uncovered (110) face of tungsten, C atom (bonded to 3 F and C) of intact adsorbed CF3COOH, coverage 0.88 per nm² / PBEsol ΔSCF on r²SCAN+rVV10 geometries (remark: its lab check passed, but had no case like this) / C 1s core-level binding energy (CLBE, Fermi-level reference, aligned to one measured peak): 291.52 eV
ruthenium (0001) bearing a complete H adlayer in the fcc positions, C atom (in a molecule with no bond to the surface; bonded to 3 C) of intact adsorbed benzaldehyde, coverage 0.99 per nm² / RPBE ΔSCF on r²SCAN+rVV10 geometries (remark: its lab check passed, but had no case like this; a charge-transfer final state, so the main line may lie higher) / C 1s core-level binding energy (CLBE, Fermi-level reference, aligned to one measured peak): 284.22 eV
pristine anatase TiO$_2$(101), C atom (bonded to H and 2 C; one of 6 alike) of intact adsorbed MgCp2, coverage 0.86 per nm² / HSE06 ΔSCF on r²SCAN+rVV10 geometries (remark: its lab check passed, but had no case like this; partly dissociated, with a bond stretched by over 18%) / C 1s core ionization energy (relative to the vacuum level of the surface with no adsorbate, calibrated using one experimental peak): 288.83 eV
uncovered (111) face of palladium, C atom (in C2H5; bonded to 2 H and C, and to Pd of the surface) of the adsorbed product of the step ZnEt2 → ZnEt* + Et*, coverage 0.95 per nm² / PBEsol ΔSCF on r²SCAN+rVV10 geometries (remark: its lab check passed, but had no case like this; the product may have lower forms) / C 1s core-level binding energy (CLBE, Fermi-level reference, aligned to one measured peak): 283.22 eV